DD-RSH-CAM run on MgAl2O4 spinel [Fd-3m, no. 227], La substituting for Al (remark: this charge state isn't settled) finished: nearest-neighbor La-O distance (charge state +2) = 2.20 Å, distance of the La atom from the lattice site, charge +2 = 0.06 Å, nearest-neighbor La-O distance (charge state +1) = 2.22 Å, distance of the La atom from the lattice site, charge +1 = 0.07 Å, nearest-neighbor La-O distance (charge state 0) = 2.28 Å, distance of the La atom from the lattice site, charge 0 = 0.01 Å